compound  space group  case  functional  remark  result  observed
bare bixbyite In2O3(111)  -  reaction In* + 3 HCOOH(g) → In vacancy holding 3 H + In(HCOO)3(g) at a top In atom (originally bonded to 5 O), 1.78 nm² cell  rev-vdW-DF2//r2SCAN+rVV10  r2SCAN+rVV10 missed its lab check on which materials etch; the last uptake includes an O atom's return to its site  overall reaction energy, normalized per atom removed -0.78 eV  -
3C-SiC (F-43m) with Bi on 3.7% of the C sites (1.8×10²¹ cm⁻³)  -  periodic array of neutral dopants, at the undoped r2SCAN lattice, no spin-orbit coupling  TASK on r2SCAN geometries  not checked against measurements  CBM shift upon doping, with host-core alignment -0.291 eV; conduction-band-edge spectral weight after doping 90 %; Bi character of the CBM 4.5 %  -
zinc-blende Si0.5Ge0.5  -  Hg-on-Si substitution (Hg_Si), chemically ordered alloy, total spin moment of 2 μ_B in the 0 charge state and 1 μ_B in the -1 charge state  DFT (r2SCAN)  the spin is unsure; the carrier changes its orbital on the way; from an extrapolated curve; such barriers missed their lab check, and real ones can be far lower  classical electron capture barrier at charge 0 from the configuration coordinate diagram 0.93 eV; height of the crossing point above the initial-state minimum in the configuration coordinate diagram, hole capture at q = -1 0.33 eV  -
the reaction CH2C(C)C(C)CH2O* → CH2C(C)C(C)CH2* + O* on Ru(0001)  -  -  r2SCAN+rVV10//rev-vdW-DF2  the same calculation in rev-vdW-DF2 missed its lab check  activation barrier relative to the adsorbed reactant 0.57 eV  -
SiC (silicon carbide)  P6_3mc  (0001) double Shockley stacking fault (6,2), 4H polytype, Zhdanov notation read towards the Si face, 3% compressive strain normal to the plane, including the work against that constant stress  PBEsol on r2SCAN geometries  not checked against measurements  fault energy per unit area 1.3 mJ/m²  -
the gas-phase dissociative ionization e⁻ + GeMe3(NCO) → GeMe3 + NCO⁺ + 2 e⁻  -  -  ωB97M-V//ωB97X-D3(BJ)  not checked against measurements  thermodynamic threshold energy at 0 K 16.19 eV  -
TiN (titanium nitride)  Fm-3m  Ta hopping between interstitial positions  DFT (r2SCAN)  -  Bader charge on Ta at the saddle point 1.58 e; magnetic moment of Ta at the transition state 0.0 μ_B; relaxation volume at the saddle point 28.6 Å3; nearest tantalum-nitrogen distance at the transition state 1.94 angstrom; nearest tantalum-titanium distance at the transition state 2.30 angstrom  -
Zn(iPr)2 adsorbed on α-cristobalite SiO2(101) with 4.9 single silanols per nm²  -  0.61 intact molecules per nm²  RPBE-D3//r2SCAN+rVV10  the same calculation in r2SCAN+rVV10 missed its lab check  adsorption energy (negative if bound) -0.65 eV  -
gaseous AuMe(CNMe)  -  name: methyl(methyl isocyanide)gold  binary-encounter-Bethe (BEB) theory on Hartree-Fock orbitals with an ωB97M-V threshold  not checked against measurements; Hartree-Fock's electronic state may differ from DFT's  total electron ionization cross section at 70 eV 15.2 Å²; total electron ionization cross section at 100 eV 14.9 Å²; total electron ionization cross section at 200 eV 12.1 Å²; total electron ionization cross section at 500 eV 7.24 Å²; total electron ionization cross section at 1000 eV 4.43 Å²  -
InGaZnO4 (IGZO)  P2/m  vacancy-vacancy pair (V_O–V_In), ordered cations, In-site coordination 6 O (2.19 Å mean) and O-site coordination 3 In + 1 Zn (2.12 Å mean), magnetic moment 1 μB at charge 0 and 0 μB at charge -1  HISS + one-dimensional multiphonon theory with HSE06 coupling  such values missed their lab check badly, and real capture can be far faster  direct non-radiative multiphonon capture cross-section for electrons at 300 K, defect initially in charge state 0 6.1e-18 cm²  -
RuCl2(CO)3(ads) on RuAl(100) with Al termination  -  -  rev-vdW-DF2  some starts fell apart, so it may be short-lived  ΔZPVE on adsorption -0.02 eV; net QTAIM charge on the adsorbate -1.85 e; work function shift on adsorption at 1 adsorbate per 1.07 nm² 0.90 eV; harmonic ν_max of the adsorbate 2021 cm-1  -
the asymmetric 61.9° grain boundary (1 -5 5)/(-7 -1 1) (Σ17) in fluorite AuAl2  -  -  DFT-PBEsol  not checked against measurements  GB energy 0.79 J/m²  -
ZrN  Fm-3m  -  RPBE on rescaled r2SCAN geometries  -  heat of formation -1.55 eV per atom  formation enthalpy = -364.91 kJ/mol (298 K)
amorphous phase of In-Ga-Zn-O with 1:3:2 cation stoichiometry  -  In atom (bonded to 5 O at 2.07 to 2.29 Å), non-defective cell, melt-quench realization 5  HSE06 on r2SCAN geometries  such values missed their lab check, which had only other elements; a learned potential made the glass  C_Q(¹¹⁵In) 107 MHz  -
bixbyite yttrium oxide  -  Ce-on-Y substitution (Ce_Y), lattice site of multiplicity 8 and Wyckoff letter a, bonded to 6 O, bond lengths averaging 2.28 Å  r2SCAN with HSE06 band edges  not checked against measurements  zero-phonon energy for hole capture at a centre of charge 0 3.43 eV; reorganization energy for hole capture by the q = 0 defect 1.10 eV; average vibrational quantum for hole capture by a center of charge 0 62 meV; Huang–Rhys factor S (lower bound, hole capture, q = 0) 17.7; classical barrier ΔE_b for non-radiative hole capture in the 0 charge state 1.23 eV; 300 K emission peak width (FWHM) for capture of a VBM hole by the 0 charge state 0.67 eV  -
wurtzite GaN with Gd on 16.7% of the cation sites  -  stress-free, one quasi-random Ga40Gd8N48 cell  DFT (LDA)  not checked against measurements  ε_⊥^S (static, E ⊥ c) 11.06; static dielectric tensor component ε_33 at fixed strain 12.90  -
surface-fluorinated (-111)-oriented monoclinic HfO2 (fluorine areal density 18.3 nm⁻²)  -  C atom (bonded to O and 2 C; one of 2 alike) of intact adsorbed hexafluoroacetylacetone (enol), adsorbed at an areal density of 0.76/nm²  PBEsol ΔSCF on r2SCAN+rVV10 geometries  its lab check passed, but had no case like this; the surface is metastable, as it has a lower form; a bond of the surface opens  carbon 1s ionisation energy referred to the adsorbate-free surface's vacuum level after calibration against a single measured line 294.27 eV  -
In-Zn-O in the amorphous phase (In:Zn at. ratio 1:5)  -  H atom (neighbours Zn at 1.74 Å (which has 4 O), Zn at 2.23 Å (4 O); nearest O at 2.25 and 2.30 Å) with the most spin in its sphere at interstitial H (charge 0; as H on metal; nearest metals Zn at 1.7 Å, Zn at 2.2 Å, Zn at 2.6 Å, In at 2.6 Å and Zn at 2.6 Å)  DFT (r2SCAN)  a learned potential made the glass; this form is never the stable one in HSE06  A_iso(¹H) 908 MHz; smallest-magnitude principal value of the ¹H hyperfine tensor 906 MHz; principal value of A(¹H) with the second-largest magnitude 908 MHz; principal ¹H hyperfine coupling constant of greatest magnitude 909 MHz  -
host O atom near the interface of a-SiO2 on a-InGaZnO4  -  0.3 Å into the amorphous SiO2 from interface 1, total charge +1, reaction: O-H → H on another O, sought towards the channel's middle  DFT (r2SCAN)  one path at one site in one model; only H's modes are counted, with one too many at the saddle; not checked against measurements  ΔE_ZPE‡ (forward, H) -0.013 eV; zero-point energy of the transition state minus that of the reactant state, with deuterium -0.009 eV; zero-point energy correction to the reverse barrier for hydrogen -0.012 eV; ΔZPE‡_rev (D) -0.008 eV; ZPE correction to the reaction energy (H) -0.001 eV; difference in zero-point energy between products and reactants, with deuterium -0.001 eV  -
P at the Mo(110)/α-Al2O3(0001) coincidence interface with Al-terminated α-Al2O3  -  1 solute per 0.77 nm², 11:4 surface unit cell match, twist angle 7.1°, Al2O3 strain 2.4% and -3.9%  DFT (r2SCAN)  not checked against measurements; an idealized interface, with no sites tried inside the Al2O3; the cell's two interfaces act on each other across the thin layer  E_seg,min (from a bulk Mo substitutional site, negative if bound) -1.42 eV  -
amorphous TiO2 surface with an OH density of 4.1 nm⁻²  -  reaction C3H9OSi* + H2 → C3H10OSi + H* at a full inhibitor layer of (dimethylamino)trimethylsilane (bound by SiMe3(NMe2) + H* → SiC3H9* + C2H7N; 3.4 per nm²), 1.46 nm² surface unit cell  r2SCAN+rVV10  one patch of a glass that a learned potential made  Bader charge on the reacting Ti atom in the transition state 2.26 e; Bader charge on the reacting O atom in the transition state -1.45 e  -
titanium-doped wurtzite Zn0.67Mg0.33O (2.08% of the cation sites) with 2.08% compensating cation vacancies  -  0 GPa, Zn30Mg16TiO48 quasirandom supercell, single configuration  DFT (r2SCAN)  not checked against measurements  kt2 (electromechanical coupling) 13.0 %  -
bond-breaking step that turns adsorbed SiFI2 into adsorbed SiFI plus iodine adatom on Ni/Si-terminated NiSi(111)  -  -  harmonic transition-state theory on RPBE//rev-vdW-DF2  the surface itself rearranges; an adsorbate has partly split  base-10 logarithm of the per-site reverse rate constant in s⁻¹ at 300 °C and unit coverages 5.9  -
NiAl (nickel monoaluminide)  Pm-3m  self-supporting film (orientation (110), thickness 1.21 nm), 6-atomic-layer slab, ordered F adsorption on the top side at a coverage of 8.6 × 10¹⁴ atoms/cm²  RPBE on rescaled r2SCAN geometries  this method missed its lab check on elements' work functions  work function Φ averaged over both faces 4.89 eV  -
gaseous BH2(OiPr)  -  name: isopropoxyborane  ωB97X-D3(BJ)  -  center–ligand internuclear distance R(B–H) 1.200 angstrom; B-O internuclear distance 1.342 angstrom; angle H-B-H 122 degrees; H-B-O bond angle (min.) 117 degrees; largest hydrogen–boron–oxygen bond angle 120 degrees  -
bulk solid phase of Ga2O3  C2/m  etch reaction 1/2 Ga2O3(s) + 3 HCl(g) + 2 NH3(g) → GaCl3(NH3)2(g) + 1.5 H2O(g)  r2SCAN+rVV10  -  overall reaction energy, normalized per atom removed -2.15 eV  -
Si (silicon)  -  Cu-Zn pair (Cu_i–Zn_Si), charge 0, spin 1/2, about Cs symmetry, nucleus: Si with 3 Si at 2.34 to 2.36 Å, 1 Zn at 2.42 Å and 1 Cu at 2.64 Å, 3.93 Å from the atom with the most spin  hybrid DFT (HSE06)  rough, as it's sensitive to the k-mesh; the isotropic part lacks core polarization  ²⁹Si isotropic hyperfine coupling constant 10.9 MHz; axial component b of the ²⁹Si hyperfine tensor (A∥ = a + 2b) -0.87 MHz  -
Sc in place of Al paired with a vacancy of N at the 180° domain wall on (10-10) in wurtzite AlN  -  the zigzag inversion boundary IDB*, charge +1, defect at (0.333, 0.667, 0) and (0.333, 0.667, 0.5) of the non-polar parent's cell, one defect per 93 Å² of wall, wall moving held flat  PBEsol on r2SCAN+rVV10 geometries  not checked against measurements; uncorrected for its images' field, which can attract the wall  activation energy of the single wall step that crosses the defect, taken in the easier direction 2.537 eV; barrier to the wall stepping through the defect in the less favourable direction 3.012 eV; ΔE_barrier for the DW to pass the defect, overall, easier direction 3.100 eV; overall energy barrier for the domain wall to pass the defect, harder direction 3.348 eV  -
Al2La  Fd-3m  interstitial Al  RPBE  the same calculation in r2SCAN missed its lab check on diffusion in compounds  migration barrier 0.12 eV; sum of defect formation energy and migration barrier, stoichiometric crystal at 300 °C 2.96 eV  -
reaction SiFCl2I(g) → SiFClI(g) + Cl(g)  -  -  r2SCAN-D4//ωB97X-D3(BJ)  not checked against measurements  0 K bond dissociation energy 4.54 eV  -
interstitial O in a TiN(001)/a-HfO2/TiN(001) stack  -  1.9 Å from the terminating plane of the electrode at interface 2, density per area 8.6×10¹³ cm⁻²  hybrid DFT (HSE06)  one site in one model; the defect moves or rebonds away from this site; includes a wider rearrangement of the stack; only its sign was checked against measurements  ΔΦ_e, positive for increasing effective work function 0.54 eV  -
rutile TiO2 supercell (8 formula units) containing 1 oxygen vacancy and 2 Ga substituting for Ti  -  (101) epilayer commensurately strained on IrO2, most stable atomic arrangement identified, sp. gr. P1  DFT (LDA)  not checked against measurements; for one orientation of the dopants  deformation energy vs. the unstressed lattice 7.7 meV per formula unit; mean in-plane stress (positive for tension) -2.9 GPa; in-plane strain ε_∥ applied via the basal lattice parameter (> 0 for tension) -2.42 %; in-plane epitaxial strain applied through c (positive for tension) 6.58 %  -